AlCrF6 (R-3) by r²SCAN => net spin moment 0.38 μ_B/atom
thulium silver silicide (TmAgSi) (P-62m, no. 189) by r²SCAN (remark: 4f moments left out) => net spin moment 0.00 μ_B/atom
BaSr2La2YTe6 (P-4m2, no. 115) by r2SCAN+rVV10 => net spin moment 0.00 μ_B/atom
cesium zirconium tungsten oxide (Cs2ZrW3O12) (P4_332, no. 212) by r²SCAN => net spin moment 0.00 μ_B/atom
monoclinic Y2O3 (C2/m) by r2SCAN0 => net spin moment 0.00 μ_B/atom
K-Na-Cu compound K5Na24Cu (I-42m, no. 121) by r²SCAN => net spin moment 0.00 μ_B/atom
magnesium cadmium tin arsenide (Mg5CdSn6As12) (I-4, no. 82) by r²SCAN => net spin moment 0.00 μ_B/atom
K4W4O13 (P4/mmm) by r²SCAN => net spin moment 0.00 μ_B/atom
hafnium chromium carbide (Hf3CrC3) (Cm, no. 8) by r²SCAN => net spin moment 0.29 μ_B/atom
Ni(NO3)2 (R-3, no. 148) by r2SCAN+U+rVV10 => net spin moment 0.00 μ_B/atom
AuVO3 (Pnma) by r²SCAN => net spin moment 0.00 μ_B/atom
Ni2In2Sn (P-3m1) by r²SCAN => net spin moment 0.00 μ_B/atom
SiP (C2/m, no. 12) by HSE => net spin moment 0.00 μ_B/atom
lead selenide (PbSe2) (I4/mcm, no. 140) by r2SCAN+rVV10 => net spin moment 0.00 μ_B/atom
epsilon1-Cu3Ge (Pmmn) by revTPSS => net spin moment 0.00 μ_B/atom
Ba4HO (Imma, no. 74) by r²SCAN => net spin moment 0.49 μ_B/atom
SrCaLaTaO6 (P2_1, no. 4) by HSE => net spin moment 0.00 μ_B/atom
Pb2(PO4)I (P2_1/c, no. 14) by r²SCAN => net spin moment 0.00 μ_B/atom
Zn3In2GaAs3Te3 (Pmm2, no. 25) by r2SCAN+rVV10 => net spin moment 0.00 μ_B/atom
zirconium phosphide (ZrP2) (C2/m, no. 12) by r²SCAN => net spin moment 0.00 μ_B/atom
zinc-blende GaN by r²SCAN => net spin moment 0.00 μ_B/atom
Ga8P8H3Cl3 (C2/m, no. 12) by r2SCAN+rVV10 => net spin moment 0.00 μ_B/atom
Co5Ge2Bi (P6_3/mmc, no. 194) by r2SCAN+rVV10 (remark: the magnetic order is undecided) => net spin moment 0.76 μ_B/atom
Ag14In7Ga6IrO28 (P-3, no. 147) by r2SCANh => net spin moment 0.00 μ_B/atom
Bi16Ti14RuWO56 (C2, no. 5) by r²SCAN => net spin moment 0.00 μ_B/atom
Y3IrTe2 (P-3m1) by r²SCAN => net spin moment 0.00 μ_B/atom
Cu2CoMnO4 (P2/m) by r2SCAN+U => net spin moment 0.00 μ_B/atom
CaPd7 (P63/mmc) by r²SCAN (remark: the magnetic order is undecided) => net spin moment 0.13 μ_B/atom
Ti3V5Co8Cu3Si8 (Pmm2, no. 25) by r²SCAN => net spin moment 0.00 μ_B/atom
strontium ruthenium oxide (Sr3Ru3O13) (P-1, no. 2) by r²SCAN (remark: the magnetic order is undecided) => net spin moment 0.00 μ_B/atom
Sr21B6N20 (P1, no. 1) by r²SCAN => net spin moment 0.00 μ_B/atom
scandium zirconium nitride (ScZrN2) (P4/nmm, no. 129) by r²SCAN => net spin moment 0.00 μ_B/atom